Calculated properties

HSE06 gives substitutional N paired with substitutional Sn in Si-I (charge 0, spin 1/2, about C3v symmetry, nucleus: Si with 4 Si at 2.35 to 2.36 Å, 7.78 Å from the atom with the most spin, mean of 3 alike) (remark: the isotropic part lacks core polarization) a weakest principal silicon-29 hyperfine coupling of -6.35 MHz, a ²⁹Si hyperfine parameter A_2 (principal values ordered by magnitude) of -6.75 MHz and a ²⁹Si A-tensor eigenvalue of greatest magnitude of -8.35 MHz.